DFT results

harmonic transition-state theory on r²SCAN+rVV10//rev-vdW-DF2 gives the dissociation of adsorbed (CH3)2NNH2 into adsorbed CH3N(CH2)NH2 and H on PF3-precovered Mo(110) (3.6 PF3 per nm²) (1.12 nm² surface supercell) (remark: the same calculation in rev-vdW-DF2 missed its lab check on clean surfaces' barriers; any barrier to entering the layer is left out; may be too fast, as any rise to the separated fragments isn't counted) a common logarithm of the reaction probability per surface collision from the gas phase at 300 °C, layer blocking not included of 0.0.
harmonic transition-state theory on r²SCAN+rVV10//rev-vdW-DF2 predicts that the elementary step N$_{2}$H$_{4}$* → NH$_{2}$NH* + H* on F-covered Ru(0001) with 11.8 preadsorbed F atoms per nm² (surface cell area 1.02 nm²) (remark: the same calculation in rev-vdW-DF2 missed its lab check on clean surfaces' barriers; the barrier may be too high, as the path starts above the reactants' lowest state; any barrier to entering the layer is left out) has a common logarithm of the reaction probability per surface collision from the gas phase at 300 °C, layer blocking not included of 0.0.
harmonic transition-state theory on optB88-vdW//rev-vdW-DF2 gives HCOOH(ad) → CHOH(ad) + O(ad) on Cp/Rh(111) (Cp precoverage 1.3 × 10¹⁴ cm⁻²) (surface cell area 1.57 nm²) (remark: the same calculation in rev-vdW-DF2 missed its lab check on clean surfaces' barriers; any barrier to entering the layer is left out) a common logarithm of the reaction probability per surface collision from the gas phase at 300 °C, layer blocking not included of -6.2.
harmonic transition-state theory on RPBE//rev-vdW-DF2 predicts that the reaction AlH3(N(CH3)3)* → AlH3* + N(CH3)3* on Ir(111) precovered with 1.9 hfac per nm² (1.61 nm² cell, hfac: hexafluoroacetylacetonate) (remark: the barrier may be too high, as the path starts above the reactants' lowest state; only an estimate, as no saddle converged; may be too fast, as any rise to the separated fragments isn't counted; further bonds break past the saddle) has a common logarithm of the reaction probability per surface collision from the gas phase at 300 °C, layer blocking not included of -0.2.
harmonic transition-state theory on RPBE//rev-vdW-DF2 predicts that the reaction Mo((CH3)3CN)2(N(CH3)2)2* → Mo((CH3)3CN)2(N(CH3)2)* + N(CH3)2* on Si-terminated tetragonal MoSi2(112) precovered with 4.8 Cl per nm² (surface cell area 1.65 nm²) (remark: the surface itself rearranges; the layer rearranges into a higher form than its reference, and a lower one may exist; any barrier to entering the layer is left out; may be too fast, as any rise to the separated fragments isn't counted) has a common logarithm of the reaction probability per surface collision from the gas phase at 300 °C, layer blocking not included of -50.1.
harmonic transition-state theory on rev-vdW-DF2 predicts that NbF$_{5}$* dissociation to NbF$_{4}$* + F* over Si-precovered, Si-terminated NbSi$_{2}$(10-12) (13.7 adatoms/nm²) (surface cell area 1.53 nm²) (remark: this method missed its lab check on clean surfaces' barriers; the layer has a lower arrangement that the search missed; may be too fast, as any rise to the separated fragments isn't counted) has a log10 of the probability of reaction per surface impingement from the gas at 300 °C of 0.0.
harmonic transition-state theory on RPBE//rev-vdW-DF2 gives the reaction Ru(CO)4* → Ru(CO)3* + CO* on Al-terminated RuAl(100) precovered with 1.9 CH3CH(CH2)CH3 per nm² (1.07 nm² cell) (remark: may be too fast, as any rise to the separated fragments isn't counted) a common logarithm of the reaction probability per surface collision from the gas phase at 300 °C, layer blocking not included of 0.0.
harmonic transition-state theory on r²SCAN+rVV10//rev-vdW-DF2 predicts that the C54-TiSi$_{2}$(111) surface step SiH$_{2}$I$_{2}$(a) → SiHI$_{2}$(a) + H(a) (Si-terminated, 3.7 N(CH$_{3}$)$_{2}$/nm² preadsorbed) (surface cell area 1.36 nm²) (remark: the same calculation in rev-vdW-DF2 missed its lab check on clean surfaces' barriers) has a common logarithm of the reaction probability per surface collision from the gas phase at 300 °C, layer blocking not included of -8.9.
harmonic transition-state theory on r²SCAN+rVV10//rev-vdW-DF2 predicts that TaI$_{5}$* → TaI$_{4}$* + I* over Al-terminated Al$_{3}$Ta(110) in the presence of 5.0 C$_{2}$H$_{5}$ per nm² (surface cell area 1.4 nm²) (remark: the same calculation in rev-vdW-DF2 missed its lab check on clean surfaces' barriers; the layer rearranges into a higher form than its reference, and a lower one may exist; any barrier to entering the layer is left out; may be too fast, as any rise to the separated fragments isn't counted) has a common logarithm of the reaction probability per surface collision from the gas phase at 300 °C, layer blocking not included of -1.8.